Computed values

Formula, Symmetry, Case, Theory, Remark, Result
magnesium tungsten fluoride MgWF6, Fm-3m, -, DFT (LDA), without LO-TO splitting, highest-frequency Γ mode without LO–TO splitting 731 1/cm
intermetallic HfPt2Ag, I4/mmm, -, LAK, -, formation energy per atom -0.78 eV per atom
TaN (tantalum nitride), Pm-3m, -, DFT (LDA), -, N(E) within ~0.2 eV of E_F 0.716 states/eV per atom
copper niobium antimonide CuNb2Sb3, P-4m2, +0.75% [001] uniaxial strain, DFT-r2SCAN, -, atomic volume 19.9 Å³ per atom
Ge3Si3Sn2, Pm, -, r2SCAN+rVV10, -, N(E) within ~0.4 eV of E_F 0.042 states/eV per atom
CaMgSeS, Amm2, "-3.6% uniaxial strain along [010], other dimensions held", DFT-r2SCAN, without LO-TO splitting, highest-frequency Γ mode without LO–TO splitting 374 1/cm
C4GePb4Sn, I-4, -, PET-OMAD-S (machine-learned potential), -, Hill-averaged shear modulus G_H 39.72 GPa; Young's modulus E in the Hill approximation 102.6 GPa; C11 130.2 GPa; C12 50.63 GPa; C13 63.17 GPa; C33 122.1 GPa
Se4Sn7Te3, R3m, -, MACE-MPA-0 (machine-learned potential), -, formation energy per atom -0.38 eV per atom